DFT results

We ran PBEsol on r2SCAN+rVV10 geometries on a perovskite-type SrTiO3/BaZrO3 superlattice with (001) interfaces (3 and 1 cation planes in turn, stress-free, space group Pc, pseudocubic axes a ≤ b) (remark: not checked against measurements) and found that its average titanium Born charge along a is 6.15 e, its average Z*bb(Ti) is 6.15 e, its average Born effective charge of Ti along the c axis is 6.59 e, its average zirconium Born charge along a is 6.17 e, its average Z*bb(Zr) is 6.17 e and its average Born effective charge of Zr along the c axis is 6.76 e.

We ran ωB97M-V//ωB97X-D3(BJ) on the gas-phase dissociative ionization e⁻ + TaBr → Ta⁺ + Br + 2 e⁻ (remark: not checked against measurements; a ground state's spin is unsure; an atom's spin-orbit lowering may be too small) and found that its thermochemical threshold at 0 K is 11.20 eV.

We ran HSE06 on free-standing monolayer 2H-MoS2 and found that its theoretical energy band gap is 2.22 eV.

We ran LAK on r2SCAN geometries on an O vacancy (charge +1; the missing O was bonded to 2 Ga and 1 Zn; nearest metals Ga at 2.3 Å, Zn at 2.7 Å, Ga at 3.2 Å, Ga at 3.3 Å and Zn at 3.5 Å) in InGaZnO4 with an amorphous structure (remark: not checked against measurements; a learned potential made the glass; this form is never the stable one in HSE06) and found that its In, Ga and H hyperfine-induced ESR width (SD of the full spectrum about its centre) is 53.7 mT, its residual In, Ga and H hyperfine-induced ESR width without the dominant nucleus (SD of the full spectrum about its centre) is 3.5 mT and its spin PR (fraction of the ~170-atom supercell) is 0.048.

When rutile TiO2 codoped with 1 Be_Ti and 2 F_O per 8 f.u. (lowest-energy arrangement identified, zero stress, space group Cm (No. 8)) is calculated with PBEsol (remark: not checked against measurements), the lowest zone-center optical phonon frequency of the 24-atom cell without LO-TO splitting is 72 cm^-1 and the ω_max(Γ) (optical modes, 24-atom cell, no LO-TO splitting) is 919 cm^-1.

We ran HISS on interstitial carbon in wurtzite aluminum nitride (overall spin moment 2 μB when the defect charge is 0, 1 μB when it is -1, metastable arrangement when it is 0) (remark: the spin is unsure; such values missed their lab check) and found that its ΔE_rel at q = 0, initial geometry q = -1 is 1.16 eV, its dimensionless Huang–Rhys coupling constant S for the defect relaxing in charge state 0 from its charge -1 geometry is 22, its accepting-mode phonon energy ħΩ for charge state 0, along the 0/-1 configuration coordinate is 47 meV, its ΔE_rel at q = -1, initial geometry q = 0 is 1.28 eV, its dimensionless Huang–Rhys coupling constant S for the defect relaxing in charge state -1 from its charge 0 geometry is 20 and its accepting-mode phonon energy ħΩ for charge state -1, along the 0/-1 configuration coordinate is 59 meV.

When HCOOH adsorbed on fluorinated wurtzite ZnO(10-10), with 11.9 F per nm² (coverage 0.75 per nm², intact) is calculated with r2SCAN+rVV10 (remark: not checked against measurements; the surface is metastable, as it has a lower form; at best metastable, as a reacted form is lower in r2SCAN+rVV10), the adsorbate binding energy Eb (more negative = stronger binding) is -1.21 eV.

We ran binary-encounter-Bethe (BEB) theory on Hartree-Fock orbitals with an ωB97M-V threshold on gaseous SbCl2Br (name: bromodichloroantimony) (remark: not checked against measurements) and found that its k_ion (Maxwellian electrons, kBT = 2 eV) is 3e-16 m³/s, its k_ion (Maxwellian electrons, kBT = 3 eV) is 2.8e-15 m³/s, its k_ion (Maxwellian electrons, kBT = 5 eV) is 2e-14 m³/s and its k_ion (Maxwellian electrons, kBT = 10 eV) is 1e-13 m³/s.

We ran ωB97M-V//ωB97X-D3(BJ) on the gas-phase dissociation ZnMe(O2CH)⁻ → Zn(O2CH) + CH3⁻ (remark: not checked against measurements) and found that its dissociation energy at 0 K is 3.18 eV.

When an isolated pair of neutral Ti and Bi atoms (lowest electronic state found, spin-unrestricted) is calculated with scalar-relativistic r2SCAN, the expectation value of S² at a separation of 0.7 Å is 0.76, the expectation value of S² at a separation of 0.8 Å is 0.76, the expectation value of S² at a separation of 0.9 Å is 0.75, the expectation value of S² at a separation of 1 Å is 0.75, the expectation value of S² at a separation of 1.1 Å is 0.75 and the expectation value of S² at a separation of 1.2 Å is 3.79.

When the reaction TiBr4 → TiBr3* + Br* on clean Ru(0001) (1.01 nm² supercell, gas pressure 10 Pa) is calculated with transition-state theory on r2SCAN+rVV10 (remark: this method missed its lab check on sticking probabilities; a higher saddle may lie on the way; other bonds change too; the adsorbed molecule has a nearly broken bond), the Arrhenius parameter Ea for the rate constant from the adsorbed state at 250 °C is 0.11 eV, the log10(ν / s⁻¹) of the reaction out of the adsorbed state at 250 °C is 12.6, the log10 of the surface reaction rate constant relative to the adsorbed state, k in s⁻¹, T = 250 °C is 11.5 and the log10 of forward reaction events per site per second at 250 °C, disregarding the reverse reaction is 4.1.

We ran r2SCAN + Landauer transport on Co substituting for Ru at the Σ3 (111)[1-10] symmetric tilt grain boundary in CsCl-type RuAl (6.49 solute atoms per nm²) (remark: this method missed its lab check on pure metals' clean boundaries; the functionals differ widely on the added resistance; what a magnetic solute adds depends strongly on the functional; the functionals differ on the solute's moment; may not be converged) and found that its spin-up RA product is 2.19 fΩ m² and its RA_↓ is 5.18 fΩ m².

We ran rev-vdW-DF2 on CHCHCHCHCH(ads) on CoSi2(111) with Si termination and found that its sum of net atomic Bader charges over the adsorbate is -1.72 e, its work-function difference between the surface with and without the adsorbate, one adsorbate per 1.12 nm² is -0.55 eV and its highest harmonic wavenumber of the adsorbate is 3056 cm^-1.

When Ca+Si co-substituted rocksalt AlN (cation-site fractions: 8.33% Ca, 8.33% Si) (relaxed lattice parameters and positions (zero stress), one Al40Ca4Si4N48 SQS, no configurational averaging) is calculated with PBEsol (remark: the same calculation in r2SCAN+rVV10 missed its lab check), the total energy relative to the wurtzite structure is 242.5 meV per formula unit.

When a lithium dopant on a carbon site in 4H-silicon carbide (Wyckoff 2a site, 4-fold coordinated by Si, mean neighbour distance 1.89 Å) is calculated with r²SCAN, the Q_Bader(Li), q = +3 is 0.81 e, the Q_Bader(Li), q = +2 is 0.81 e, the Q_Bader(Li), q = 0 is 0.81 e and the Q_Bader(Li), q = -1 is 0.82 e.

We ran PBE0-D3(BJ)/SMD//B3LYP-D4 with no outer waters and a literature proton hydration energy on the aqueous half-reaction [TiCl(H2O)5]³⁺ + e⁻ ⇌ [TiCl(H2O)5]²⁺ (remark: the same calculation in ωB97M-V/SMD missed its lab check; the method's mean absolute error on like measurements is 0.38 V) and found that its E°_red (vs. SHE) is 1.92 V.

We ran scalar-relativistic PBE0 on the isolated neutral Zn–La diatomic system (most stable electronic state found, E = 0 for the dissociated atoms) (remark: not checked against measurements) and found that its interaction energy ΔE_int at 0.3 Å is 9982.1 eV, its interaction energy ΔE_int at 0.35 Å is 6732.7 eV, its interaction energy ΔE_int at 0.4 Å is 4684.9 eV, its interaction energy ΔE_int at 0.45 Å is 3277.7 eV, its interaction energy ΔE_int at 0.5 Å is 2354.9 eV and its interaction energy ΔE_int at 0.6 Å is 1309.8 eV.

We ran ωB97M-V//PBE0-D3(BJ) on the gas-phase reaction V(NiPr2)4 → V(NHiPr)(NiPr2)3 + propene (remark: not checked against measurements) and found that its ΔH(298 K) of reaction is 22.9 kJ/mol, its Gibbs free energy of reaction at 298 K and 1 bar is -38 kJ/mol, its Gibbs free energy of reaction at 500 K and 1 bar is -81 kJ/mol and its Gibbs free energy of reaction at 700 K and 1 bar is -123 kJ/mol.

We ran HSE06 on r2SCAN geometries on an In atom (bonded to 5 O at 2.09 to 2.15 Å) in In2O3 with an amorphous structure (quenched, defect-free, sample ID 2) (remark: such values missed their lab check, which had only other elements; a learned potential made the glass) and found that its C_Q (e²qQ/h) of ¹¹⁵In is 271 MHz.

We ran r²SCAN on Sn on Ti's site in rutile TiO2 (P42/mnm) and found that its closest tin–oxygen distance, charge state 0 is 2.02 Å and its tin displacement from the lattice site in the 0 charge state is 0.00 Å.

When gaseous BMe(NEt2)⁺ (singlet, cation of: (diethylamido)(methyl)boron) is calculated with ωB97X-D3(BJ), the Hirshfeld charge of the boron atom is 0.39 e, the methyl ligand Hirshfeld charge q(Me) is 0.16 e and the net Hirshfeld charge on the diethylamide ligand is 0.45 e.

We ran HSE06 (partly with r2SCAN force constants) + T-matrix and Boltzmann transport on interstitial magnesium in zinc-blende Ge0.5Si0.5 (ordered model, q = +2, n_def = 1×10²⁰ cm⁻³, without phonon-carrier scattering) (remark: the same calculation in r2SCAN missed its lab check on dopants that give free carriers; the real, disordered material conducts heat much less well) and found that its phonon thermal conductivity at 300 K with mean free paths limited to 20 nm by boundary scattering is 8.52 W/m-K, its phonon thermal conductivity at 300 K with mean free paths limited to 100 nm by boundary scattering is 19.9 W/m-K and its phonon thermal conductivity at 300 K with mean free paths limited to 1000 nm by boundary scattering is 45.9 W/m-K.

When the gas-phase dissociative electron attachment e⁻ + NbF2Cl3 → NbFCl3 + F⁻ is calculated with PBE0-D3(BJ)//ωB97X-D3(BJ) (remark: not checked against measurements), the thermochemical threshold at 0 K is 1.40 eV.

When interstitial fluorine in tungsten trioxide (WO3) (P21/c) is calculated with r2SCAN with HSE06 band edges (remark: a lower state may be missing; the guest may have taken a host atom's site), the highest stable defect charge state is 3 e.

When ZrCl4 on W(110) precovered with 0.5 ML O in threefold hollow sites, (2×1) cell (coverage 0.88 per nm², reacted: split into ZrCl3 (on O and W) and Cl (on W), 1 Zr-Cl bond opened) is calculated with vdW-DF2 (remark: not checked against measurements; other products may be lower), the reactive adsorption energy E_ads vs. gas-phase adsorbate (more negative = stronger binding) is -1.30 eV.

When a hafnium dopant on a gallium site in cubic gallium phosphide (q = +1, defect density 1×10²⁰ cm⁻³, without phonon-carrier scattering) is calculated with PBEsol (partly with r2SCAN force constants) + T-matrix and Boltzmann transport (remark: the same calculation in r2SCAN missed its lab check on dopants that give free carriers; the defect's scattering is probably a little low; from a small supercell, whose images affect the defect strongly), the average phonon-defect relaxation rate 1/τ at 0.5 THz, force-constant change only is 0.039 ns⁻¹, the average phonon-defect relaxation rate 1/τ at 1 THz, force-constant change only is 0.75 ns⁻¹, the average phonon-defect relaxation rate 1/τ at 1.5 THz, force-constant change only is 5.7 ns⁻¹, the average phonon-defect relaxation rate 1/τ at 2 THz, force-constant change only is 33 ns⁻¹ and the average phonon-defect relaxation rate 1/τ at 3 THz, force-constant change only is 55 ns⁻¹.

When LaIr2As2 (P4/nmm) (r2SCAN-relaxed structure) is calculated with LAK + Boltzmann transport with a constant mean free path (remark: the same calculation in r2SCAN missed its lab check), the effective carrier density derived from the magnitude of the averaged Hall coefficient at 295 K is 2.04 ×10²² cm⁻³ and the μH(295 K) per nm of mean free path is 1.46 cm²/(V s).

When the aqueous-phase hydrolysis of the In-N linkage by water in the In(OH)2(H2O)-NHIn(OH)2(H2O) cluster representing InN (model with 3 extra explicit waters, bond hydrolysis in pure water) is calculated with ωB97M-V/C-PCM//B3LYP-D4 (remark: this method missed its lab check; includes the metal's uptake of water; the metal may hold too few waters; forms with a further bridge, which can be much lower, were left out), the free energy of the pre-reaction complex with respect to the isolated reactants at 25 °C is -49.5 kJ/mol, the ΔG‡ (In–N cleavage, 25 °C, vs. separated reactants) is 15.2 kJ/mol and the Gibbs free energy of the product complex relative to the separated reactants at 25 °C is -35.2 kJ/mol.

When Al(CH3CH(CH2)CH3)2(N(CH3)2) adsorbed on Al-terminated Al3Ti(110) is calculated with rev-vdW-DF2 (remark: this method missed its lab check on binding energies), the harmonic Gibbs free energy of adsorption at 10 Pa and 200 °C is -0.34 eV, the harmonic Gibbs free energy of adsorption at 10 Pa and 300 °C is -0.03 eV and the harmonic Gibbs free energy of adsorption at 10 Pa and 400 °C is 0.28 eV.

When the gas-phase dissociation WCp2H → WCpH + Cp is calculated with PBE0-D3(BJ)//ωB97X-D3(BJ) (remark: not checked against measurements), the energy required to break the bond at T = 0 K is 5.36 eV.

We ran HSE06 ΔSCF on r2SCAN+rVV10 geometries on a Hf atom (bonded to 4 I, and to O of the surface) of intact adsorbed HfI4 on α-cristobalite SiO2(101) with 4.9 single silanols per nm² (coverage 0.61 per nm²) (remark: its lab check passed, but had no case like this; its calibration, in a metal, may not carry over; less sure for a transition metal in a compound) and found that its Hf 4f7/2 XPS binding energy referred to the vacuum level of the surface before adsorption and calibrated to a single measured peak is 22.78 eV.

We ran LAK on antifluorite Rh2As (r2SCAN-relaxed structure) and found that its product of bulk resistivity and electron mean free path, ρ₀λ, for constant mean free path is 10.3 ×10⁻¹⁶ Ω m².